DFT results

When Sc4AgZn2Al(10-10) [R-3m] (4.1 Å film) is calculated with GGA-PBEsol, the density of states within about 0.2 eV of the Fermi energy is 1.261 states/eV per atom.
We ran HSEsol on Cs2Po5 [C2/m] and found that its density of states within about 0.2 eV of the Fermi energy is 0.040 states/eV per atom.
We ran GGA-PBEsol on a (001) slab of Ta10Nb (about 7 Å thick ({510} on the underlying cubic axes), with W for the outermost Ta) and found that its density of states within about 0.2 eV of the Fermi energy is 0.990 states/eV per atom.
We ran vdW-DF3-opt2 on HfPt7(100) [I4/mmm] (9.9 Å film) and found that its density of states within about 0.2 eV of the Fermi energy is 0.895 states/eV per atom.
We ran HISS on HfZrVS6 [P312] (remark: doubtful: the run may have ended in a false, metastable or unconverged electronic or spin state) and found that its density of states within about 0.2 eV of the Fermi energy is 0.331 states/eV per atom and its spin polarization near the Fermi level is 63.78 %.
When CoPdNi4 [P3m1] is calculated with HSE, the density of states within about 0.2 eV of the Fermi energy is 0.414 states/eV per atom, the spin polarization near the Fermi level is -44.48 % and the maximum site-projected spin moment is 1.968 μ_B.
We ran HSE on HfTaCN(11-20) [R-3m] (7.9 Å film) and found that its density of states within about 0.2 eV of the Fermi energy is 0.379 states/eV per atom.
When the (001) surface of ZrWGe [Pnma] (12.4 Å film) is calculated with vdW-DF3-opt1, the density of states within about 0.2 eV of the Fermi energy is 0.574 states/eV per atom.
When the (100) surface of MgAuZn2 [I4/mmm] (4.0 Å film) is calculated with GGA-PBEsol (remark: doubtful), the density of states within about 0.2 eV of the Fermi energy is 0.352 states/eV per atom.
When Ca4PdIn(100) [C2/c] (8.5 Å film) is calculated with r2SCAN+rVV10, the density of states within about 0.2 eV of the Fermi energy is 0.656 states/eV per atom.
We ran r²SCAN on HfZrCN(11-20) [P3m1] (8.0 Å film) and found that its density of states within about 0.2 eV of the Fermi energy is 0.332 states/eV per atom.
We ran GGA-PBEsol on Ag4CuIn3(11-20) [P3m1] (7.7 Å film) (remark: doubtful) and found that its density of states within about 0.2 eV of the Fermi energy is 0.373 states/eV per atom.
We ran r²SCAN on Ta2Co(100) [I4/mcm] (12.1 Å film) and found that its density of states within about 0.2 eV of the Fermi energy is 0.969 states/eV per atom.
When MgPt5Pd2(100) [I4/mmm] (5.8 Å film) is calculated with GGA-PBEsol, the density of states within about 0.2 eV of the Fermi energy is 1.396 states/eV per atom.
We ran r²SCAN on Hf2S3(11-20) [R-3] (12.1 Å film) and found that its density of states within about 0.2 eV of the Fermi energy is 0.330 states/eV per atom.
We ran HSE on a (100) film of LaIrAl3 (about 9 Å thick, with Ge for the outermost Al) (remark: doubtful) and found that its density of states within about 0.2 eV of the Fermi energy is 0.481 states/eV per atom.
When Pd4Si(100) [P4/nbm] (11.0 Å film) is calculated with optB86b-vdW, the density of states within about 0.2 eV of the Fermi energy is 0.427 states/eV per atom.
We ran GGA-PBEsol on the (110) surface of MgRuRhSi [F-43m] (8.4 Å film) (remark: doubtful) and found that its density of states within about 0.2 eV of the Fermi energy is 0.628 states/eV per atom.
We ran HSE on BaPtAuBi2(010) [P21/m] (9.8 Å film) and found that its density of states within about 0.2 eV of the Fermi energy is 0.335 states/eV per atom.
When the (11-20) surface of NiCu3 [R-3m] (6.2 Å film) is calculated with SOGGA, the density of states within about 0.2 eV of the Fermi energy is 0.764 states/eV per atom.
We ran GGA-PBEsol on ZrTi2V2N5(001) [I4/mmm] (10.6 Å film) and found that its density of states within about 0.2 eV of the Fermi energy is 0.654 states/eV per atom.
We ran HSE on a (110) film of HfTiCu (about 11 Å thick, with Au for the outermost Cu) and found that its density of states within about 0.2 eV of the Fermi energy is 0.431 states/eV per atom, its spin polarization near the Fermi level is -4.40 % and its maximum site-projected spin moment is 1.216 μ_B.
When La4YSe5(001) [I4/m] (6.0 Å film) is calculated with r2SCAN+SOC, the density of states within about 0.2 eV of the Fermi energy is 0.414 states/eV per atom.
We ran HSE on Ca2PtP [Amm2] and found that its density of states within about 0.2 eV of the Fermi energy is 0.494 states/eV per atom and its mean Fermi speed is 3.594 10⁵ m/s.
When BaPtZn3(010) [Cmc21] (18.0 Å film) is calculated with r2SCAN+SOC, the density of states within about 0.2 eV of the Fermi energy is 0.467 states/eV per atom.
When Ni2AuSn2Sb2(10-11) [R-3m] (7.3 Å film) is calculated with r²SCAN, the density of states within about 0.2 eV of the Fermi energy is 0.419 states/eV per atom.
When CoNi5 [P4/mmm] is calculated with HSE12, the density of states within about 0.2 eV of the Fermi energy is 0.333 states/eV per atom, the spin polarization near the Fermi level is -43.35 % and the maximum site-projected spin moment is 2.140 μ_B.
We ran r2SCAN+SOC on SrLa2Cu6(10-10) [P6/mmm] (12.8 Å film) and found that its density of states within about 0.2 eV of the Fermi energy is 0.728 states/eV per atom.
When the (10-10) surface of ZrTi5 [P-62m] (4.4 Å film) is calculated with r²SCAN, the density of states within about 0.2 eV of the Fermi energy is 1.713 states/eV per atom.
We ran HSE on the (111) surface of Zr3Sn [Pm-3m] (7.6 Å film) and found that its density of states within about 0.2 eV of the Fermi energy is 1.014 states/eV per atom.
We ran HISS on Nb2WMo4 [Fmm2] and found that its density of states within about 0.2 eV of the Fermi energy is 0.395 states/eV per atom.
We ran PBEsol+D3(BJ) on CaCu2In [Pmma] and found that its density of states within about 0.2 eV of the Fermi energy is 0.425 states/eV per atom.